{"compound": "C3Si", "space_group": "Pmma", "system": "+4.5% biaxial strain in the (001) plane", "method": "r²SCANh", "computed minimum direct band gap [eV]": 1.572, "energy relative to the unstrained structure [meV atom⁻¹]": 59.54, "mean in-plane stress (negative in compression) [GPa]": 24.90}
{"compound": "Ca4Sb2S", "space_group": "I-42d", "method": "HSE", "computed minimum direct band gap [eV]": 1.734}
{"compound": "SnTi2Se6", "space_group": "C2/m", "method": "HSE", "computed minimum direct band gap [eV]": 0.828}
{"compound": "CdAl4As2P2S", "space_group": "Pm", "method": "HSE", "computed minimum direct band gap [eV]": 2.345}